Calculated properties

When a sulfur–lithium defect pair (S_O–Li_i) in alpha-quartz silica (N↑ − N↓ equivalent to 0 μB at q = +1 and 1 μB at q = 0) is calculated with HISS (remark: one charge is never the lowest (negative U); the pair isn't bound at some charges; one vibration describes it poorly; from an extrapolated curve; such values missed their lab check), the HR factor, q = 0, starting at the q = +1 geometry is 95.